First-principles data

With r2SCAN with spin–orbit coupling, we obtain for MnFeIr4Ga2 in P4/mmm a MAE per unit volume of 0.39 MJ/m³, an E_MAE of 0.13 meV per magnetic atom, an anisotropy field B_a of 1.0 T, a magnetic hardness parameter κ of 0.73, a theoretical maximum energy product of 182 kJ/m³ and a μ₀M_spin of 0.96 T.
Calculations on InSn in Cmmm with DFT-r2SCAN yield a cell volume per atom of 26.9 Å³/atom.
With r2SCAN+U, we obtain for Fr2NaMo3F12 in No. 166 a site-resolved magnetic moment (Mo) of 1.70 Bohr magnetons.
Calculations on Sc2MgZn8 in No. 71 with DFT-r2SCAN yield a formation energy per atom of -0.20 eV atom⁻¹.